Computed values

Task: estimate the r²SCAN result for the (10-10) facet of hexagonal Ti2AlN [P63/mmc, No. 194].
Answer: r2SCAN-calculated hydrogen adsorption energy ΔE_H -0.882 eV

Task: estimate the r²SCAN result for the (100) facet of tetragonal CeMn4Al8 [I4/mmm, No. 139].
Answer: r2SCAN-calculated hydrogen adsorption energy ΔE_H -0.43 eV, r2SCAN-calculated sulfur adsorption energy ΔE_S -2.56 eV and r²SCAN adsorption energy difference ΔE_H* − ΔE_S* 2.13 eV

Q: What does r²SCAN give for the (11-21) facet of hexagonal DyMgIn [P-62m, No. 189]?
A: The r2SCAN-calculated hydrogen adsorption energy ΔE_H is -1.041 eV, the *CO adsorption energy ΔE from r2SCAN is -2.01 eV and the E_ads(H) − E_ads(CO) (r²SCAN) is 0.97 eV.

Q: What does r²SCAN give for the (100) surface of Ti3O4 [I4/mmm]?
A: The r2SCAN-calculated hydrogen adsorption energy ΔE_H is -0.104 eV.

Task: estimate the r²SCAN result for the (121) surface of RuIr4 [I4/m].
Answer: r2SCAN-calculated hydrogen adsorption energy ΔE_H -0.578 eV

Task: estimate the r²SCAN result for the (001) facet of monoclinic Hf2Zr3N4 [C2/m, No. 12] (slab: large).
Answer: r2SCAN-calculated hydrogen adsorption energy ΔE_H -1.40 eV

Task: estimate the r²SCAN result for tetragonal Mg4Ag5In [P4/mmm, No. 123].
Answer: r2SCAN-calculated hydrogen adsorption energy ΔE_H -0.009 eV, *CO adsorption energy ΔE from r2SCAN -0.39 eV and E_ads(H) − E_ads(CO) (r²SCAN) 0.38 eV

Q: What does r²SCAN give for the (151) facet of orthorhombic FeCoNi3 [Cmcm, No. 63]?
A: The r2SCAN-calculated hydrogen adsorption energy ΔE_H is -0.624 eV.

Q: What does r²SCAN give for the (310) surface of Pd4CuGa [C2/m]?
A: The r2SCAN-calculated hydrogen adsorption energy ΔE_H is -0.54 eV, the *CO adsorption energy ΔE from r2SCAN is -1.76 eV and the E_ads(H) − E_ads(CO) (r²SCAN) is 1.22 eV.

Q: What does r²SCAN give for the (101) facet of orthorhombic Fe2C [Pnnm, No. 58]?
A: The r2SCAN-calculated hydrogen adsorption energy ΔE_H is -0.12 eV, the r2SCAN-calculated nitrogen adsorption energy ΔE_N is -0.49 eV and the r²SCAN adsorption energy difference ΔE_H* − ΔE_N* is 0.371 eV.

Q: What does r²SCAN give for tetragonal Zr2WSi2 [P4/mbm, No. 127]?
A: The r2SCAN-calculated hydrogen adsorption energy ΔE_H is -1.36 eV, the r2SCAN-calculated sulfur adsorption energy ΔE_S is -3.19 eV and the r²SCAN adsorption energy difference ΔE_H* − ΔE_S* is 1.82 eV.

Q: What does r²SCAN give for the (001) surface of HfNiBi [Pmma]?
A: The r2SCAN-calculated hydrogen adsorption energy ΔE_H is 0.478 eV.

Q: What does r²SCAN give for the (100) surface of Li8Ag5 [I-43m]?
A: The r2SCAN-calculated hydrogen adsorption energy ΔE_H is -0.37 eV, the r2SCAN-calculated sulfur adsorption energy ΔE_S is -2.66 eV and the r²SCAN adsorption energy difference ΔE_H* − ΔE_S* is 2.29 eV.

Task: estimate the r²SCAN result for the (101) facet of orthorhombic Nb6V3Ni3C2 [Imm2, No. 44].
Answer: r2SCAN-calculated hydrogen adsorption energy ΔE_H -1.16 eV

Task: estimate the r²SCAN result for orthorhombic Ta4Ga2C [Pbam, No. 55].
Answer: r2SCAN-calculated hydrogen adsorption energy ΔE_H -1.47 eV

Task: estimate the r²SCAN result for the (100) surface of Ni2Bi3 [C2/m] (slab: large).
Answer: r2SCAN-calculated hydrogen adsorption energy ΔE_H 0.493 eV, *CO adsorption energy ΔE from r2SCAN -0.05 eV and E_ads(H) − E_ads(CO) (r²SCAN) 0.55 eV